Relaxed structures from a DFT study of the reaction SiH3Cl* → SiH2Cl* + H* on Si-terminated IrSi(011) (axes b < a < c) precovered with 5.1 F per nm²

They can include metastable forms and reference structures, such as a clean host or a free molecule. Learned potentials proposed many of the starting structures, and made any amorphous part.

A slab (F8Ir48Si48), relaxed in rev-vdW-DF2 with the first 48 atoms held:
104
Lattice="13.176 0 0 -5.5698 11.9409 0 0 0 25" pbc="T T F"
Si 6.923 2.416 6
Si -0.296 2.818 6
Si 2.237 5.401 6
Si 8.194 5.803 6
Si -2.449 8.386 6
Si 3.507 8.788 6
Si 6.04 11.371 6
Si -1.179 11.774 6
Ir 0.398 0.6 6.788
Ir 4.62 2.107 6.788
Ir 8.888 3.585 6.788
Ir -0.066 5.092 6.788
Ir 4.201 6.571 6.788
Ir 8.423 8.078 6.788
Ir -0.485 9.556 6.788
Ir 3.737 11.063 6.788
Ir 6.696 0.194 7.05
Ir 10.963 1.672 7.05
Ir 2.009 3.179 7.05
Ir 6.277 4.657 7.05
Ir -2.677 6.164 7.05
Ir 1.59 7.643 7.05
Ir 5.812 9.15 7.05
Ir -3.096 10.628 7.05
Si 2.703 0.961 7.837
Si 8.66 1.364 7.837
Si 11.193 3.947 7.837
Si 3.973 4.349 7.837
Si 6.506 6.932 7.837
Si -0.713 7.334 7.837
Si 1.82 9.917 7.837
Si 7.777 10.319 7.837
Si 12.434 0.724 8.916
Si 5.215 1.126 8.916
Si 7.747 3.709 8.916
Si 0.528 4.111 8.916
Si 3.061 6.694 8.916
Si 9.018 7.096 8.916
Si -1.625 9.68 8.916
Si 4.331 10.082 8.916
Ir 10.131 0.415 9.704
Ir 1.222 1.894 9.704
Ir 5.444 3.401 9.704
Ir 9.712 4.879 9.704
Ir 0.758 6.386 9.704
Ir 5.025 7.864 9.704
Ir -3.929 9.371 9.704
Ir 0.339 10.849 9.704
Ir 7.506 1.5 9.879
Ir -1.372 2.958 9.879
Ir 2.819 4.485 9.878
Ir 7.117 5.944 9.879
Ir -1.867 7.47 9.879
Ir 2.431 8.929 9.879
Ir 6.622 10.455 9.879
Ir -2.256 11.914 9.879
Si 3.505 2.266 10.701
Si 9.503 2.642 10.701
Si -1.181 5.252 10.701
Si 4.817 5.627 10.7
Si 7.308 8.237 10.701
Si 0.13 8.613 10.701
Si 2.622 11.222 10.701
Si -4.556 11.598 10.701
Si 0.125 2.086 11.93
Si 6.082 2.489 11.931
Si 8.614 5.072 11.93
Si 1.395 5.473 11.931
Si 3.928 8.057 11.93
Si -3.291 8.459 11.93
Si -0.758 11.042 11.93
Si 5.198 11.444 11.93
Ir 6.849 0.258 12.48
Ir 10.955 1.839 12.481
Ir 2.163 3.243 12.48
Ir 6.269 4.824 12.481
Ir -2.524 6.228 12.48
Ir 1.583 7.808 12.481
Ir 5.966 9.213 12.481
Ir -3.104 10.794 12.481
Ir 4.158 1.306 12.713
Ir 8.356 2.829 12.713
Ir -0.528 4.291 12.713
Ir 3.669 5.814 12.711
Ir 7.961 7.276 12.713
Ir -1.017 8.799 12.713
Ir 3.275 10.261 12.712
Ir 7.473 11.784 12.713
Si 9.049 0.612 13.585
Si 1.857 0.997 13.586
Si 4.362 3.597 13.585
Si 10.347 3.982 13.586
Si -0.325 6.582 13.586
Si 5.66 6.967 13.585
Si 8.165 9.568 13.586
Si 0.974 9.952 13.585
F 9.211 0.586 15.182
F 1.764 1.134 15.182
F 4.524 3.571 15.182
F 10.254 4.118 15.182
F -0.161 6.556 15.182
F 5.566 7.104 15.182
F 8.328 9.541 15.183
F 0.881 10.089 15.182
